Computed values

r2SCANh predicts that substitutional tantalum on the vanadium site in VP₂O₇ in C2/c (1 of 4 replaced) (remark: doubtful: the k-mesh, or the interpolation on it, may be too coarse) has a calculated gap between filled and empty levels of 0.147 eV. GFN1-xTB (tight binding) gives substitutional sulfur on the selenium site (site 4 of 10) in Nb₃Se₅ in P1 (1 of 30 replaced) a calculated gap between filled and empty levels of 0.000 eV. DD-RSH-CAM predicts that substitutional tellurium on the zinc site in ilmenite-type ZnGeO₃ (1 of 8 replaced) has a calculated gap between filled and empty levels of 2.648 eV. HSE06 hybrid DFT gives CaMnF₅ in C2/c (remark: not the ground state) a calculated gap between filled and empty levels of 3.013 eV and a largest spin moment on one atom of 3.760 μB. HSE06 hybrid DFT gives substitutional tin on the niobium site (site 2 of 2) in MgGeNb₂O₈ in Cm (1 of 8 replaced) a calculated gap between filled and empty levels of 2.495 eV, a net spin moment of the cell of 1 μB and a largest spin moment on one atom of 0.840 μB. BLYP predicts that neutral antisite tellurium on the mercury sublattice in Cd₂HgTe₃ in P4̄m2 (cell size N_atoms = 24) has a calculated gap between filled and empty levels of 0.193 eV. SOGGA predicts that substitutional lithium on the mercury site (site 1 of 8) in ordered HgSe₀.₅Te₀.₅ in R3m (4.17% Li doping) has a calculated gap between filled and empty levels of 0.000 eV. HSE06 hybrid DFT predicts that a freestanding sheet of NbSn₃S₈ (remark: doubtful: the k-points may have missed a band edge, or a crossing of bands) has a calculated gap between filled and empty levels of 0.066 eV. DFT (PBEsol) predicts that CuPbF₆ in P1̄ has a calculated gap between filled and empty levels of 0.000 eV. DFT-LDA predicts that IrAs3 in Im-3 has a calculated gap between filled and empty levels of 0.065 eV. HSE06@PBE predicts that substitutional oxygen on the fluorine site in rutile MgF₂ (biaxial ε_∥ = -1% on (001), doping level 1/16) has a calculated gap between filled and empty levels of 4.310 eV, a net spin moment of the cell of 1 μB and a largest spin moment on one atom of 0.510 μB. HSE06 hybrid DFT predicts that a neutral manganese vacancy in Mn₂FeC₆N₆ in P3̄1m (cell size N_atoms = 30) has a calculated gap between filled and empty levels of 2.074 eV, a net spin moment of the cell of 3 μB and a largest spin moment on one atom of 4.393 μB. HSE06 hybrid DFT predicts that substitutional tin on the antimony site (site 5 of 5) in Ga₇As₂Sb₅ in Cm (1 of 15 replaced) has a calculated gap between filled and empty levels of 0.000 eV. HSE06 hybrid DFT predicts that Tl substituting for Hg (site 3 of 4) in CdHg2Te3 in Pm (1 in 8) has a calculated gap between filled and empty levels of 0.000 eV. HSE06 hybrid DFT predicts that Ag substituting for Mn (next to 4 Al and 4 Mn) in Mn2CoAl in F-43m (25% Ag) (remark: doubtful: the moment doesn't fit the electron count, so bands are partly filled on this k-mesh) has a calculated gap between filled and empty levels of 0.000 eV, a net spin moment of the cell of 14.87 μB and a largest spin moment on one atom of 4.004 μB. DFT (PBEsol) predicts that substitutional lithium on the tin site in columbite-type SnO₂ (1 of 16 replaced) has a calculated gap between filled and empty levels of 0.000 eV. DFT (PBEsol) gives Ge substituting for Te in Cu2CdSnTe4 in I-42m (1 in 16) a calculated gap between filled and empty levels of 0.000 eV. HSE06 hybrid DFT gives substitutional nitrogen on the oxygen site (site 4 of 6) in MgO in P3m1 (1 of 24 replaced) a calculated gap between filled and empty levels of 2.334 eV, a net spin moment of the cell of 1 μB and a largest spin moment on one atom of 0.685 μB. r2SCAN0 gives P substituting for S (site 3 of 4) in WSnS4 in P-3m1 (1 in 24) (remark: doubtful: the moment doesn't fit the electron count, so bands are partly filled on this k-mesh) a calculated gap between filled and empty levels of 0.000 eV, a net spin moment of the cell of 0.778 μB and a largest spin moment on one atom of 0.133 μB. HSE06 hybrid DFT gives a neutral Cu interstitial in Ge7C in Imm2 (32-atom cell) a calculated gap between filled and empty levels of 0.000 eV. BLYP gives substitutional iron on the molybdenum site (next to 4 Mo and 4 W) in ordered W₀.₂₅Mo₀.₇₅ in Fm3̄m (8.33% Fe doping) (remark: doubtful: the moment doesn't fit the electron count, so bands are partly filled on this k-mesh) a calculated gap between filled and empty levels of 0.000 eV. HSE06+D3(BJ) gives Hf4SSeTe6 in Pm (remark: doubtful: the result may have an error that comes from the set-up or the analysis) a calculated gap between filled and empty levels of 0.000 eV. LC-ωPBE predicts that neutral oxygen in an interstitial position in La₃CrAlS₇ in P6₃ (cell size N_atoms = 24) has a calculated gap between filled and empty levels of 6.809 eV, a net spin moment of the cell of 8 μB and a largest spin moment on one atom of 3.579 μB. HSEsol predicts that Hf substituting for In in wolframite-type InVO4 in P2/c (1 in 4) has a calculated gap between filled and empty levels of 1.530 eV, a net spin moment of the cell of 1 μB and a largest spin moment on one atom of 0.822 μB. DSH gives substitutional mercury on the boron site in BaSb₂B₂O₇ in R32 (1 of 6 replaced) a calculated gap between filled and empty levels of 2.280 eV, a net spin moment of the cell of 1 μB and a largest spin moment on one atom of 0.211 μB. DFT (PBEsol) predicts that Bi substituting for Ge (site 3 of 3) in Si4CGe3 in C2 (1 in 24) has a calculated gap between filled and empty levels of 0.000 eV and a calculated widest gap near the Fermi level of 0.263 eV. DFT-LDA gives a neutral Si-on-Ge antisite (site 3 of 5) in Sn2Ge5Si in Pmm2 (32-atom cell) a calculated gap between filled and empty levels of 0.000 eV. r2SCAN meta-GGA predicts that substitutional antimony on the mercury site in zincblende HgTe (25% Sb doping) has a calculated gap between filled and empty levels of 0.000 eV. vdW-DF3-opt1 predicts that a neutral B vacancy (site 1 of 2) in In2B2PAs3 in Cm (32-atom cell) has a calculated gap between filled and empty levels of 0.000 eV. SCAN+rVV10 predicts that substitutional silicon on the aluminum site (site 4 of 4) in Al₇N₂As₅ in Cm (1 of 14 replaced) has a calculated gap between filled and empty levels of 0.000 eV. r2SCAN meta-GGA gives Al substituting for Ge (site 7 of 11) in Sn2Ge11Si3 in Pm (1 in 22) a calculated gap between filled and empty levels of 0.000 eV. HSE06 hybrid DFT predicts that substitutional zinc on the silicon site (site 1 of 8) in 24R-SiC (12.5% Zn doping) has a calculated gap between filled and empty levels of 0.000 eV.